Simulation summary

Sr4ZnAl (P4/mmm) by DFT (r2SCAN) -> Sr 4d contribution to N(EF) in states per eV per Sr atom 0.51, Zn 3d contribution to N(EF) in states per eV per Zn atom 0.005, Al 3p contribution to N(EF) in states per eV per Al atom 0.48
BaAu4Sn12 (Im-3), recoil-free γ-ray resonance absorption by gold-197 by DFT (r2SCAN) -> Au Mössbauer ΔEQ 0.81 mm/s, principal EFG component Vzz at the Au site 7.60 ×10²¹ V/m², η of the EFG at Au 0.00
CaPdIrO6 (P-31c), recoil-free γ-ray resonance absorption by iridium-193 by DFT (r2SCAN) -> Ir Mössbauer ΔEQ 1.43 mm/s, principal EFG component Vzz at the Ir site 9.29 ×10²¹ V/m², η of the EFG at Ir 0.00
Sr2Au6AlSi (R-3m) by DFT (r2SCAN) -> absolute value of the nuclear quadrupole coupling constant of gold 274 MHz, highest Au NQR frequency 141 MHz
CrNbO4 (C2/m) by r2SCAN with spin–orbit coupling -> μ_orb of Cr (spins ∥ [201]) -0.026 μ_B
CoPd3 (I4/mmm) by r2SCAN with spin–orbit coupling -> magnetocrystalline anisotropy constant 1.22 MJ/m³, anisotropy energy E_ani 0.44 meV per magnetic atom, anisotropy field 4.7 T, magnetic hardness parameter √(K/(μ₀M_s²)) 1.91, theoretical limit of the magnetic energy product (BH)_max 84 kJ/m³ [experiment: Co0.25Pd0.75 (alloy, Fm-3m): magnetic anisotropy constant = 0.07 MJ/m³ (perpendicular film anisotropy Ku = MsHk/2, 50 nm sputtered film on MgO seed, nominal composition, approximate)]
Sb4O5Br2 (P21/c), holes by HSE06 with spin–orbit coupling -> maximum PF/τ at 300 K with a Seebeck coefficient of at least 100 μV/K in magnitude 11 ×10¹⁰ W/(m K² s)
Ru2TaSn (I4/mmm) by DFT (r2SCAN) -> maximum magnon velocity 34 km/s
Na2IrH2F8 (C2/m) by DFT (r2SCAN) -> magnitude of the spin contribution to the iridium magnetic moment in the presence of SOC 0.21 μ_B, net spin magnetic moment including spin–orbit interaction 0.41 μB per formula unit
RbTeSe (C2) by hybrid DFT (HSE06) -> calculated Eg^dir (with SOC) 1.19 eV
Cu3N (Pm-3m), point defect O_N, in equilibrium with the phases into which the crystal would decompose by r2SCAN with HSE06 band edges -> formation energy at the VBM for charge state +1 0.23 eV
double perovskite LiLa2TaO6, electron transport by HSE06 with spin–orbit coupling -> maximum PF/τ at 300 K 8.0 ×10¹⁰ W/(m K² s), maximum PF/τ at 600 K 14 ×10¹⁰ W/(m K² s), maximum PF/τ at 900 K 16 ×10¹⁰ W/(m K² s)
C9H10N2S2 (P-1) by r2SCAN+rVV10 shifted to the HSE06 gap -> V-number 7.7
Zn(IO3)2 (P2_1) by DFT (r2SCAN) -> conduction-band polaron mass 2.5 m_e
Ba2LaRuO6 (R-3), at 300 K by DFT (r2SCAN) -> cubic anharmonic force as a percentage of the harmonic force at classical thermal displacements 15, four-phonon share of heat-carrying phonon scattering in per cent 24, 100 × κC/(κP + κC) 24
IrTe6Br3 (R-3c) by r2SCAN+rVV10 -> principal EFG component Vzz at the Ir site -2.72 ×10²¹ V/m², η of the EFG at Ir 0.00, absolute value of the nuclear quadrupole coupling constant of iridium 53.7 MHz, highest Ir NQR frequency 26.8 MHz
Fe2CrSi (Fm-3m) by DFT (r2SCAN) -> effective mass of electrons 2.80 m_e
LaYTe3 (Cmcm), point defect La_i, in the growth that favours it most by r2SCAN+rVV10 with HSE06 band edges (remark: further charges may be stable) -> formation energy at the VBM for charge state +3 0.72 eV, formation energy at the VBM for charge state +2 1.09 eV, formation energy at the VBM for charge state +1 1.57 eV, formation energy at the VBM for charge state 0 2.12 eV
MoS2 (P6_3/mmc), holes by HSE06 with spin–orbit coupling -> maximum PF/τ at 600 K 19 ×10¹⁰ W/(m K² s)
TeSe2 (P2_1), at 300 K by r2SCAN+rVV10 -> frequency at 50% cumulative lattice thermal conductivity for 100 nm grains 38 cm-1, frequency at 90% cumulative lattice thermal conductivity for 100 nm grains 85 cm-1
ScTa4Mn5 (P4/mmm) by r2SCAN with spin–orbit coupling -> orbital moment μL of Sc for spins parallel to the c axis 0.015 μ_B, local orbital moment on Sc for spin quantisation along the a axis 0.014 μ_B
Sc3IrAl3Si2 (P-62m), recoil-free γ-ray resonance absorption by iridium-193 by DFT (r2SCAN) -> Ir Mössbauer ΔEQ -0.06 mm/s
Ba12Ir2Au5 (C2/m), 193Ir Mössbauer spectrum by DFT (r2SCAN) -> Ir Mössbauer ΔEQ 0.99 mm/s, principal EFG component Vzz at the Ir site 5.78 ×10²¹ V/m², η of the EFG at Ir 0.84
Mn4AsP3 (Pmm2) by DFT (r2SCAN) -> second-order elastic constant C12 42.9 GPa, second-order elastic constant C22 143 GPa
HfOsSi (P-62m) by DFT (r2SCAN) -> η of the EFG at Hf 0.53, principal EFG component Vzz at the Os site 16.4 ×10²¹ V/m², η of the EFG at Os 0.34
bilayer with BiTeBr on top of ZrS2 by r2SCAN+rVV10 with HSE06 band edges -> Ec(BiTeBr) - Ec(ZrS2) -0.671 eV
rhombohedral AlF3, point defect Ge_Al, in the growth that favours it most by r2SCAN with HSE06 band edges -> defect formation energy E^f for a mid-gap Fermi level 0.44 eV
Bi4GeS7 (Cm) by r2SCAN with spin–orbit coupling (remark: The undoped crystal's own electrons and holes change the coefficient by 10 μV/K or more up to 10¹⁹ per cm³ at 600 K and up to 10²⁰ at 900 K, and the second set's often at heavier doping and lower temperature too. Those values, of which some even have their sign reversed, hang on the gap, and on giving electrons and holes the same relaxation time. r2SCAN usually makes a gap too narrow. HSE06 gives these bands a gap of 0.56 eV) -> thermoelectric power of the undoped crystal along its least conducting principal axis at 300 K 35 uV/K
Ru2CuZn9 (P4/mmm) by DFT (r2SCAN) -> bulk modulus B 138 GPa
V6WFe5 (Immm) by r2SCAN with spin–orbit coupling -> magnetocrystalline anisotropy constant 0.23 MJ/m³, anisotropy energy E_ani 0.020 meV per magnetic atom, anisotropy field 2.1 T, magnetic hardness parameter √(K/(μ₀M_s²)) 2.00, theoretical limit of the magnetic energy product (BH)_max 14 kJ/m³
Cs6Au2OCl2 (C2/m) by r2SCAN+rVV10 -> principal EFG component Vzz at the Au site -2.50 ×10²¹ V/m², η of the EFG at Au 0.64, absolute value of the nuclear quadrupole coupling constant of gold 33.0 MHz, highest Au NQR frequency 17.6 MHz
V3Ni2Ir3 (Immm) by r2SCAN with spin–orbit coupling -> magnetocrystalline anisotropy constant 0.011 MJ/m³, anisotropy energy E_ani 0.0024 meV per magnetic atom